Calculated properties

r²SCAN predicts that the (110) surface of K2HgZn2SiTe6 in C2/c has a surface energy γ of 0.23 J m⁻².
r2SCAN+rVV10 gives an Al1 Ga1 Te4 Tl2(100) slab in I-42m, tetragonal a surface energy γ of 0.31 J m⁻².